Calculated properties

Crystal  Space group  Functional  E_form [eV per atom]  experiment
ZnO  P31m  DFT-HSE06  -1.47  ZnO (zincite, P63mc): formation enthalpy -350.46 kJ/mol (298 K)
Tl2Zr8Te9  R3m  r2SCAN+rVV10  -0.94  -
ordered Mg0.5Cd0.5As2  F222  DFT-r2SCAN  -0.28  -
BaNd2In2O7  P42/mnm  DFT-HSE06  -2.58  -
BaBiO3  P-1  DFT-r2SCAN  -1.92  -
CaTi5O11  Pnma  DFT-r2SCAN  -3.36  -
YAlGeTe  P-3m1  r2SCAN+rVV10  -0.84  -
BeTeO4  I-4  DFT-r2SCAN  -1.48  -